Formula  Symmetry  System  Method  Remark  Result
aqueous cleavage of the Si-Si bond of Si(NH2)3-SiH3 (a cluster model of silicon-rich nitride) by water  -  in neat water with 3 additional explicit waters, associative route  PBE0-D3(BJ)/SMD//B3LYP-D4  this method missed its lab check  Gibbs energy of the product complex relative to the separated reactants (25 °C) -105.2 kJ/mol
trigonal YOF  -  point defect Ni_i  r2SCAN  a lower state may be missing  unpaired electrons (charge +4) 0.0; unpaired electrons (charge +3) 1; unpaired electrons (charge +2) 2; unpaired electrons (charge +1) 1; unpaired electrons (charge 0) 0.0; unpaired electrons (charge -2) 0.0
gaseous GeCl(OMe)  -  name: chloro(methoxo)germanium  binary-encounter-Bethe (BEB) theory on G0W0 levels//ωB97X-D3(BJ)  not checked against measurements  electron energy at the peak of the ionization cross section 71 eV
AlN (0001) face with adsorbed fluorine (F/top-layer Al atomic ratio = 0.75)  -  surface Al atom (bonded to 3 N, and to C of the adsorbate; 1.6 Å below the adsorbate-free surface's top heavy atom) beside reacted InMe3 (split into C2H6In (on Al and F) and CH3 (on Al)), adsorbed at a surface density of 1.00 × 10¹⁴ per cm²  HSE06 ΔSCF on r²SCAN+rVV10 geometries  its lab check passed, but had no case like this; the slab has an unscreened polarization field; the slab's own field lowers the top's lines by roughly 0.55 eV against the substrate's; its calibration, in a metal, may not carry over; other products may be lower  core-level Al 2p3/2 binding energy (from the vacuum level of the adsorbate-free surface, calibrated to one measured line) 79.15 eV
protolytic elimination of HCl from Ti(NH2)2Cl2 + NH3 to form Ti(NH2)3Cl in the gas phase  -  -  ωB97M-V//ωB97X-D3(BJ)  -  Eckart tunneling factor at the highest transition state (100 °C) 1; Eckart tunneling factor at the highest transition state (200 °C) 1; Eckart tunneling factor at the highest transition state (300 °C) 1; Eckart tunneling factor at the highest transition state (400 °C) 1
gaseous SCl  -  name: sulfur monochloride  binary-encounter-Bethe (BEB) theory on G0W0 levels//ωB97X-D3(BJ)  this method missed its lab check  peak total electron-impact ionization cross section 7.15 Å²
clean (0001) surface of β-Si3N4  -  surface Si atom (bonded to 3 N, and to N of the adsorbate; 0.3 Å below the adsorbate-free surface's top heavy atom; one of 2 alike) beside intact adsorbed SiH(NMe2)3, adsorbed at a surface density of 0.67 × 10¹⁴ per cm²  HSE06 ΔSCF on r²SCAN+rVV10 geometries  its lab check passed, but had no case like this; the surface is metastable, as it has a lower form; at best metastable, as a reacted form is lower  core-level Si 2p3/2 binding energy (from the vacuum level of the adsorbate-free surface, calibrated to one measured line) 106.94 eV; core-level Si 2p3/2 binding-energy shift (relative to the substrate's own line) 0.13 eV
a-InGaZnO (In:Ga:Zn = 1:3:6)  -  O atom (bonded to 1 In, 2 Ga and 1 Zn; 2.73 Å from the defect) at an O vacancy (charge +2; the missing O was bonded to 1 Ga and 3 Zn; nearest metals Zn at 1.7 Å, Ga at 2.3 Å, Ga at 2.6 Å, Zn at 2.8 Å and Zn at 2.8 Å)  r2SCAN  such values missed their lab check; a learned potential made the glass; includes a lasting rearrangement of the glass  quadrupole coupling C_Q of ¹⁷O 2.16 MHz; field-gradient asymmetry η 0.61
rutile TiO2  -  point defect Ni_Ti, charge +2, spin 1, about Cs symmetry, nucleus: O with 1 Ni at 1.87 Å and 2 Ti at 1.93 to 2.10 Å, 2.6 Å from the atom with the most spin  HSE06  a lower, rearranged state exists; the ground state is unsure  principal ¹⁷O hyperfine value (smallest in size) -0.24 MHz; principal ¹⁷O hyperfine value (middle in size) -6.39 MHz; principal ¹⁷O hyperfine value (largest in size) -12.0 MHz; core-polarization part of the isotropic ¹⁷O hyperfine coupling 4.38 MHz
c-In2O3  -  point defect Mo_In, charge +2, spin 1/2, on the In site with 6 O at a mean 2.19 Å, about C2 symmetry, nucleus: O with 1 Mo at 1.93 Å and 3 In at 2.29 to 2.36 Å, 1.93 Å from the atom with the most spin, mean of 2 alike  DD-PBE0 on HSE06 geometries  -  isotropic ¹⁷O hyperfine coupling a -2.90 MHz; axial ¹⁷O hyperfine coupling b (A∥ = a + 2b) -7.92 MHz; quadrupole coupling eQVzz/h of ¹⁷O 2.57 MHz; net spin on the atom (in its Voronoi cell) 0.049 electrons
zircon (ZrSiO4)  -  P_Si-Y_Zr associate, charge +1, spin 1/2, about Cs symmetry, nucleus: O with 1 Si at 1.60 Å and 2 Zr at 2.15 to 2.30 Å, 2.67 Å from the atom with the most spin, mean of 2 alike  r²SCAN on HSE06 geometries  in a test radical the isotropic part was over 25% off the all-electron value  isotropic ¹⁷O hyperfine coupling a -5.79 MHz; axial ¹⁷O hyperfine coupling b (A∥ = a + 2b) -10.4 MHz
the aqueous oxidation of the Si-H bond of SiH2(SiH3)-H (a cluster model of silicon) by H2SO5  -  3 further explicit waters, etchant at 1 mol/L, its parts already together, one-step oxidation  LC-ωPBE-D3(BJ)/SMD//B3LYP-D4  this method missed its lab check; the change with temperature is unreliable; B3LYP-D4 and ωB97M-V disagree, so the saddle may be misplaced  log10 of the Eyring rate per bond in s⁻¹ (80 °C, 1 mol/L of preassociated etchant) -12.2; log10 of the Eyring rate per bond in s⁻¹ (130 °C, 1 mol/L of preassociated etchant) -9.9
splitting of adsorbed SiBr3N(CH3)2 into adsorbed SiBr2N(CH3)2 and one bromine adatom on the silicon-terminated (210) face of HfSi (axis lengths b < c < a)  -  -  RPBE//rev-vdW-DF2  not checked against measurements; a bond is so stretched that an adsorbate may be little more than its pieces  reaction energy (each species adsorbed separately) -1.16 eV
LaCl3(10-10)  -  ligand transfer Cl* + Hacac → acac* + HCl, which hands acac to a top La atom (originally bonded to 8 Cl), 1.96 nm² cell  transition-state theory on rev-vdW-DF2//r²SCAN+rVV10  r2SCAN+rVV10 missed its lab check on barriers; a lower path may exist; the products lie above the transition state  log10 of the rate of crossing the barrier in s⁻¹ (from the gas at 1 Torr, per free site, 250 °C) 4.4; log10 of the rate of crossing the barrier in s⁻¹ (from the gas at 1 Torr, per free site, 350 °C) 3.8; log10 of the rate constant of crossing the barrier in s⁻¹ (from the adsorbed state, 150 °C) 5.5; log10 of the rate constant of crossing the barrier in s⁻¹ (from the adsorbed state, 250 °C) 7.0; log10 of the rate constant of crossing the barrier in s⁻¹ (from the adsorbed state, 350 °C) 8.0
monoclinic ZrO2  P21/c  C on O's site next to Ga on Zr's site, charge 0, spin 1/2, on the O site with 3 Zr at a mean 2.09 Å, about C1 symmetry, nucleus: Zr with 7 O at 2.05 to 2.30 Å and 1 C at 2.76 Å, 2.76 Å from the atom with the most spin  HSE06  this charge is never the stable one; the isotropic part lacks core polarization  axial ⁹¹Zr hyperfine coupling b (A∥ = a + 2b) -2.60 MHz
gaseous ZnEt(nPr)  -  name: ethyl(propyl)zinc  binary-encounter-Bethe (BEB) theory on Hartree-Fock orbitals with an ωB97M-V threshold  this method missed its lab check  peak total electron-impact ionization cross section 16.8 Å²
ZnTe  -  point defect C_Zn, neutral charge state  r2SCAN  -  distance from C to Te (the 4 nearest Te) 2.46 Å; stretching force constant between C and Te (the 4 nearest Te) 2.1 eV/Å²
gaseous B(NMe3)  -  name: (trimethylamine)boron  G0W0@ωB97X-D3(BJ)//ωB97X-D3(BJ)  not checked against measurements  binding energy of occupied level 7 (counted from the highest, with levels of like energy grouped) 14.4 eV; binding energy of occupied level 8 (counted from the highest, with levels of like energy grouped) 15.3 eV; binding energy of occupied level 9 (counted from the highest, with levels of like energy grouped) 17.2 eV; binding energy of occupied level 10 (counted from the highest, with levels of like energy grouped) 18.2 eV; binding energy of occupied level 11 (counted from the highest, with levels of like energy grouped) 21.3 eV; binding energy of occupied level 12 (counted from the highest, with levels of like energy grouped) 24.1 eV
adsorbate-free Pd(111) surface  -  ordered monolayer of the amine C6H7N (R-NH2 → RNH2*, R = phenyl), 5.09 molecules per square nanometre, with 2 in the computational cell  r²SCAN+rVV10 on rev-vdW-DF2 geometries  this kind of calculation missed its lab check; r2SCAN+rVV10's magnetism here may be an artefact; such changes were mostly too negative; not every molecule is bonded to the surface; without spin, though the layer may be magnetic  change in work function on coating -1.80 eV
bond cleavage in Al(CH3)2Cl* yielding Al(CH3)2* and Cl* on the Al/Ni-terminated (110) facet of NiAl decorated with Ni adatoms at 22.4 nm⁻²  -  A = 0.94 nm²  harmonic transition-state theory on RPBE//rev-vdW-DF2  the surface itself rearranges; the program warned about an electronic state; the layer rearranges into a higher form than its reference, and a lower one may exist  log10 of the forward rate constant in s⁻¹ (200 °C) 4.5; log10 of the forward rate constant in s⁻¹ (300 °C) 6.1; log10 of the forward rate constant in s⁻¹ (400 °C) 7.1
(101) surface of α-cristobalite SiO2 with 4.9 Q³ silanols per nm²  -  reaction Si-O-H* + Ti(OMe)4 → Si-O-Ti(OMe)3* + MeOH (next cycle's ligand exchange; following O-H* + SiCl4 → O-SiCl3* + HCl and then O-SiCl3* + H2O → O-SiCl2(OH)* + HCl and then O-SiCl2(OH)* + H2O → O-SiCl(OH)2* + HCl and then O-SiCl(OH)2* + H2O → O-Si(OH)3* + HCl; the grafted Si is bonded to one O of the surface), simulation cell of area 1.63 nm²  rev-vdW-DF2//r²SCAN+rVV10  not checked against measurements  adsorption energy before reaction (negative if bound) -1.13 eV; reaction energy (from the separated reactants to the separated products) -0.52 eV; reaction energy (from the separated reactants to the separated products, at the best site found) -0.68 eV; reaction energy (from the separated reactants to the adsorbed products, before desorption) -1.19 eV; desorption energy of the gaseous product 0.68 eV
MgO  Fm-3m  Au on Mg's site, net spin 0 μB at charge +3 and 1 μB at charge +2  r2SCAN  the carrier changes its orbital on the way; such barriers missed their lab check, and real ones can be far lower  classical capture barrier from the configuration-coordinate curves (hole capture at charge +2) 0.31 eV; Marcus capture barrier (hole capture at charge +2) 0.30 eV
gaseous LaCl2(NiPr2)  -  name: dichloro(diisopropylamido)lanthanum  r²SCAN-D4//ωB97X-D3(BJ)  not checked against measurements  vertical ionization energy 7.62 eV; adiabatic ionization energy 7.06 eV; vertical electron affinity 0.60 eV; adiabatic electron affinity 0.98 eV; anion vertical detachment energy 1.16 eV
luzonite Ga0.75Al0.25As  P-43m  point defect Fe_i, alloy with an ordered atomic arrangement  r2SCAN  -  distance from the Fe atom to its nearest neighbour, As (charge +2) 2.48 Å; distance from the Fe atom to its nearest neighbour, Ga (charge +1) 2.55 Å; distance from the Fe atom to its nearest neighbour, Ga (charge 0) 2.49 Å